Simulation summary

At the BEEF-vdW level, Ga5MnZr [P4/mmm] shows an electronic DOS in a window of about ±0.4 eV centered on the Fermi energy of 0.501 states/eV per atom, a spin polarization around the Fermi energy of -26.32 % and a highest spin magnetic moment among all atomic sites of 2.011 Bohr magnetons.

At the DFT (LDA) level, Cd substituting for In in antiperovskite La3InO [Pm-3m] (1 in 8) shows an electronic DOS in a window of about ±0.4 eV centered on the Fermi energy of 0.734 states/eV per atom.

According to DFT-r2SCAN, Ga5Ir2Ba [C2/m] has an electronic DOS in a window of about ±0.4 eV centered on the Fermi energy of 0.417 states/eV per atom.

According to DFT-HSE06, a neutral Ge interstitial in SrMgZn2Ge2 [P-3m1] (24-atom cell) has an electronic DOS in a window of about ±0.4 eV centered on the Fermi energy of 0.216 states/eV per atom.

At the MVS level, Sb_Bi in BiNiTe [P3m1] (site fraction 1/9) shows an electronic DOS in a window of about ±0.4 eV centered on the Fermi energy of 0.423 states/eV per atom.

At the DFT-PBEsol level, Cd substituting for Sn in RhSn2 [I4/mcm] (1 in 16) shows an electronic DOS in a window of about ±0.4 eV centered on the Fermi energy of 0.413 states/eV per atom.

At the DFT-HSE06 level, AgPdLaCa [Pm] shows an electronic DOS in a window of about ±0.4 eV centered on the Fermi energy of 0.579 states/eV per atom.

According to HISS, In5IrCe [P4/mmm] has an electronic DOS in a window of about ±0.4 eV centered on the Fermi energy of 0.279 states/eV per atom, a spin polarization around the Fermi energy of -3.59 % and a highest spin magnetic moment among all atomic sites of 0.994 Bohr magnetons.

At the rev-vdW-DF2 level, SnGe4C [Cm] shows an electronic DOS in a window of about ±0.4 eV centered on the Fermi energy of 0.125 states/eV per atom.

At the rMS-RPBEl level, Zn_Ni (site 2 of 2) in Al5Ni4Ti [P4/mmm] (site fraction 1/16) shows an electronic DOS in a window of about ±0.4 eV centered on the Fermi energy of 0.462 states/eV per atom.

At the r²SCAN+D3(BJ) level, TiZrSe4 [P2/m] shows an electronic DOS in a window of about ±0.4 eV centered on the Fermi energy of 0.183 states/eV per atom.

At the r²SCAN+SOC level, a neutral Pt vacancy in Pt2GeSn [Pmmn] (32-atom cell) shows an electronic DOS in a window of about ±0.4 eV centered on the Fermi energy of 0.373 states/eV per atom.